## triclinic Hg8Sb3O4F15 [P-1]
DFT-HSE06 results
calculated direct gap E_g^dir: 3.28 eV

## trigonal Sr4C13P2 [P-3]
r²SCAN+rVV10, from the optical spectrum results
ω_p,intra: 3.34 eV

## rhombohedral Ba2MgB2O6 [R-3m]
DFT-HSE06 results
calculated bandgap: 6.61 eV

## hexagonal CdNa6Te4 [P6_3mc]
r²SCAN+rVV10 results
lowest zone-center optical phonon frequency: 31 cm⁻¹
highest zone-centre vibrational frequency including the LO shift: 218 cm⁻¹
average polar-mode frequency ⟨ω⟩: 112 cm⁻¹

## rhombohedral TiHfCa2O6 [R3]
mBJ results
calculated mBJ band gap: 4.22 eV

## orthorhombic Ca2Si [Pnma]
DFT-r2SCAN results
magnetic moment per atom: 0.00 μB/atom

## tetragonal K3VO8 [I-42m]
DFT-r2SCAN results
formation energy: -1.43 eV atom⁻¹

## Zr2BS MAX phase
DFT-r2SCAN results
V/N: 16.5 Å^3/atom

## monoclinic LuCa2SbO6 [P2_1/c]
DFT-r2SCAN results
ε_∞: 3.76
lowest zone-center optical phonon frequency: 93 cm⁻¹
highest zone-centre vibrational frequency including the LO shift: 732 cm⁻¹

## orthorhombic Co2TcNb3 [Fmm2]
PBEsol with the coupling to phonons results
electronic specific heat coefficient γ: 25.87 mJ/(mol K²)

## triclinic Cs4GeSi2Te6 [P1]
DFT-r2SCAN results
magnetic moment per atom: 0.00 μB/atom

## tetragonal Ga2GeI2 [I-4m2], temperature: 300, bands: hse06, carriers: holes, doping: 19
AMSET (r²SCAN's bands fitted to HSE06's, with spin-orbit coupling) results
hole mobility at 300 K (AMSET): 23 cm² V⁻¹ s⁻¹
AMSET hole mobility along the second-best axis at 300 K: 29 cm² V⁻¹ s⁻¹
polar optical phonon (POP) fraction of intrinsic hole scattering at 300 K: 94 %
polar optical phonon scattering rate of holes in the pure crystal at 300 K: 84.4 per ps
hole drift mobility μ computed using AMSET at a carrier density of 10¹⁹ cm⁻³ and 300 K: 32 cm² V⁻¹ s⁻¹
electrical conductivity σ computed with AMSET for 10¹⁹ cm⁻³ hole doping at 300 K: 51 S/cm

## K3Au3Sb2 [R-3m]
DFT-r2SCAN results
formation energy: -0.55 eV atom⁻¹

## orthorhombic LiK2P [Cmcm]
r²SCAN+rVV10 results
calculated bandgap: 1.39 eV

## tetragonal Tl3Y2O2 [I4/mmm]
r²SCAN+rVV10 results
plasma frequency maximized over polarization directions: 6.54 eV
ħω_p,max − ħω_p,min: 5.85 eV

## rhombohedral Ge4Te2IBr3 [R3m]
DFT-HSE06 results
calculated bandgap: 1.54 eV